Computed values

clean CoSi$_{2}$(111) surface with Si–Co–Si trilayer termination, I atom (in I3Ti; bonded to Ti, and to Co and Si of the surface) of reacted TiI4 (split into I3Ti (on Co and Si) and I (on Co and Si)), coverage 0.91 per nm²
functional: RPBE ΔSCF on r²SCAN+rVV10 geometries
remark: not checked against measurements; other products may be lower
core-level I 3d5/2 binding-energy shift (relative to I bonded to Ti in gaseous titanium tetraiodide, after adding the adsorbate-free surface's work function): -1.38 eV